First-principles data

* MoSeTe (space group P6_3mc, no. 186): PET-OMAD-S+D3(BJ) (machine-learned potential) C44 34.42 GPa, VRH Poisson's ratio 0.254
* In2S3 (indium sulphide) (space group R-3c, no. 167): DFT (LDA) C44 20.97 GPa, VRH Poisson's ratio 0.361, aggregate compressional wave velocity VP 4.905 km s⁻¹, vt (polycrystal) 2.286 km s⁻¹, θD from elastic constants 275.5 K
* chalcopyrite cadmium silicon arsenide: DFT-PBE C44 41.89 GPa, VRH Poisson's ratio 0.276, aggregate compressional wave velocity VP 4.557 km s⁻¹, vt (polycrystal) 2.534 km s⁻¹, θD from elastic constants 287.4 K
* ordered Hf0.5Zr0.5Ge0.5Si0.5O4 (space group I-4, no. 82): MACE-MPA-0 (machine-learned potential) C44 72.28 GPa, highest Γ-point phonon frequency of the simulation cell 791.7 1/cm, mixing enthalpy with respect to I-4 Zr2GeSiO8 and I-4 Hf2GeSiO8 0.754 meV/atom, VRH Poisson's ratio 0.317, aggregate compressional wave velocity VP 7.144 km s⁻¹, vt (polycrystal) 3.701 km s⁻¹
* Ta2NbC3 (space group P-3m1, no. 164): SevenNet-0 (machine-learned potential) C44 177.1 GPa
* SnSi2Ge3 (space group P3m1, no. 156): PET-OMat-S (machine-learned potential) C44 34.57 GPa
* LiAlS2 (space group R3m): PET-OMAD-S (machine-learned potential) C44 13.55 GPa
* La3ScGe3 (space group P-6m2): PET-OMAD-S (machine-learned potential) (remark: doubtful: it relaxed to a cell whose proportions differ from the given one's by over 8%) C44 32.59 GPa, VRH Poisson's ratio 0.319, aggregate compressional wave velocity VP 3.784 km s⁻¹, vt (polycrystal) 1.951 km s⁻¹, θD from elastic constants 216.9 K
* GaF3 (space group R-3c): DFT-PBE C44 58.90 GPa, VRH Poisson's ratio 0.076, aggregate compressional wave velocity VP 4.705 km s⁻¹, vt (polycrystal) 3.187 km s⁻¹, θD from elastic constants 445.7 K
* In3Ga2P2As3 (space group R3m): MACE-MPA-0+D3(BJ) (machine-learned potential) C44 22.56 GPa, VRH Poisson's ratio 0.320, Vickers hardness (empirical model) 3.882 GPa
* FeCoNi (space group P3m1, no. 156): SevenNet-0 (machine-learned potential) C44 21.62 GPa
* PtCu5 (space group P-3m1, no. 164): EAM (force field) C44 37.61 GPa, VRH Poisson's ratio 0.364
* ordered BiSbSe0.5Te2.5 (space group R3m, no. 160): PET-OMAD-S+D3(BJ) (machine-learned potential) C44 38.63 GPa, VRH Poisson's ratio 0.309
* LaOI (space group P4/nmm): r2SCAN+D3(BJ) C44 14.47 GPa, VRH Poisson's ratio 0.209
* PdPtTe2 (space group R3m, no. 160): PET-OMAD-S (machine-learned potential) C44 23.23 GPa, VRH Poisson's ratio 0.410, aggregate compressional wave velocity VP 2.966 km s⁻¹, vt (polycrystal) 1.161 km s⁻¹, θD from elastic constants 139.4 K
* InAl2P2As (space group P3m1, no. 156): PET-MAD-S 1.6 (machine-learned potential) C44 33.12 GPa
* ordered In0.5Al0.5N (space group R-3m, no. 166): DFT-r2SCAN C44 128.4 GPa
* Zr2CSe (space group R-3m, no. 166): PET-MAD-S 1.6 (machine-learned potential) C44 105.1 GPa, VRH Poisson's ratio 0.220, aggregate compressional wave velocity VP 6.352 km s⁻¹, vt (polycrystal) 3.806 km s⁻¹, θD from elastic constants 491.9 K
* Ni4AgZn5 (space group P4/mmm): MACE-MPA-0 (machine-learned potential) C44 75.23 GPa, VRH Poisson's ratio 0.375
* ordered Na0.5Li0.5CuSe (space group P4mm, no. 99): PET-OMAD-S (machine-learned potential) C44 13.99 GPa, VRH Poisson's ratio 0.293
* ordered Mg1.5Zn0.5GeO4 (space group P-3m1, no. 164): MACE-MPA-0+D3(BJ) (machine-learned potential) C44 49.75 GPa, highest Γ-point phonon frequency of the simulation cell 752.6 1/cm, VRH Poisson's ratio 0.324, aggregate compressional wave velocity VP 6.395 km s⁻¹, vt (polycrystal) 3.264 km s⁻¹, θD from elastic constants 487.5 K
* Hg3Zn3STe5 (space group P3m1, no. 156): SevenNet-l3i5+D3(BJ) (machine-learned potential) C44 11.23 GPa, VRH Poisson's ratio 0.372
* InGaNAs (space group P3m1, no. 156): PET-OMAD-S (machine-learned potential) C44 20.77 GPa
* Ag5In3 (space group P-3m1): PET-OMat-S (machine-learned potential) C44 5.71 GPa
* Ca3Ag3AsP2 (space group P-62m): DFT-PBEsol C44 50.16 GPa, highest Γ-point phonon frequency of the simulation cell 270.6 1/cm, mixing enthalpy with respect to P-62m CaAgP and P-62m CaAgAs -0.772 meV/atom, VRH Poisson's ratio 0.247, aggregate compressional wave velocity VP 5.008 km s⁻¹, vt (polycrystal) 2.903 km s⁻¹
* ordered In0.2Ga0.8As0.8P0.2 (space group I-4, no. 82): PET-OMat-S+D3(BJ) (machine-learned potential) C44 49.09 GPa, highest Γ-point phonon frequency of the simulation cell 343.4 1/cm, mixing enthalpy with respect to I-4 InGa4As5 and I-4 InGa4P5 2.441 meV/atom, VRH Poisson's ratio 0.261, Vickers hardness (empirical model) 5.562 GPa, aggregate compressional wave velocity VP 4.702 km s⁻¹
* YSiGeTaO8 (space group I-4, no. 82): SevenNet-0 (machine-learned potential) C44 38.86 GPa, highest Γ-point phonon frequency of the simulation cell 812.9 1/cm, mixing enthalpy with respect to I-4 YGe2TaO8 and I-4 YSi2TaO8 -2.146 meV/atom, VRH Poisson's ratio 0.357, aggregate compressional wave velocity VP 6.323 km s⁻¹, vt (polycrystal) 2.984 km s⁻¹
* TaSiC2 (space group P3m1, no. 156): PET-OMat-S (machine-learned potential) C44 44.02 GPa
* In2Al4As3P3 (space group P3m1, no. 156): PET-OMat-S (machine-learned potential) C44 30.02 GPa, highest Γ-point phonon frequency of the simulation cell 419.4 1/cm, mixing enthalpy with respect to P3m1 InAl2As3 and P3m1 InAl2P3 16.63 meV/atom, VRH Poisson's ratio 0.277, Vickers hardness (empirical model) 5.189 GPa, aggregate compressional wave velocity VP 5.423 km s⁻¹
* ZnSnO3 (zinc metastannate) (space group R32, no. 155): rigid-ion Morse (force field) C44 74.67 GPa, VRH Poisson's ratio 0.296, aggregate compressional wave velocity VP 6.145 km s⁻¹, vt (polycrystal) 3.309 km s⁻¹, θD from elastic constants 492.5 K
* Ni6CuAg2In3 (space group P-6m2, no. 187): PET-OMat-S (machine-learned potential) C44 34.89 GPa, highest Γ-point phonon frequency of the simulation cell 272.5 1/cm, mixing enthalpy with respect to P-6m2 Ni2AgIn and P-6m2 Ni2CuIn -2.107 meV/atom, VRH Poisson's ratio 0.352, aggregate compressional wave velocity VP 4.325 km s⁻¹, vt (polycrystal) 2.064 km s⁻¹
* Al2CS (space group R3m, no. 160): PET-MAD-S 1.6 (machine-learned potential) C44 49.64 GPa, VRH Poisson's ratio 0.220, aggregate compressional wave velocity VP 8.387 km s⁻¹, vt (polycrystal) 5.027 km s⁻¹, θD from elastic constants 666.4 K